Simulation summary

| formula | symmetry | system | method | remark | calculated band gap [eV] | observed |
|---|---|---|---|---|---|---|
| C4H5BrN2O | P-1 | at 1 GPa | rVV10 | - | 3.52 | - |
| Au2ZnSiS3Te | Cm | - | r2SCAN | - | 0.63 | - |
| SrTiO3 | I4/m | - | HSEsol | - | 4.44 | SrTiO3 (perovskite): band gap 3.2 eV (n-type anode, band-gap light photon energy) |
| CsLiHgTe2 | I-4m2 | - | HSE06 | - | 1.53 | - |
| Ge2S2SeTe | Pm | +1.5% biaxial strain in the (100) plane, other dimensions held | HSE06+D3(BJ) | - | 0.00 | - |
| Tl2SnSeTe | P21/m | on the lattice of K2SnSeTe | HSE06 | - | 0.87 | - |
| Sn3HfSSe7 | Cm | - | GW (G0W0@r2SCAN) | - | 0.65 | - |
| In2SeS | P-3m1 | - | GW (G0W0@PBE) | - | 1.33 | - |
| LiNbFeSn | F-43m | +1% biaxial strain in the (001) plane, other dimensions held | HSE06 | - | 1.20 | - |
| Sn3Sb4 | P-43m | at 2 GPa | r2SCAN | doubtful: the gap is so narrow that the bands may be crossed or inverted | 0.02 | - |
| WC | P63/mmc | - | PBEsol | - | 0.00 | WC (P-6m2): band gap 0 eV (a metal, no gap) |
| LaIr2AsSi | I4mm | - | HSE06 | - | 0.00 | - |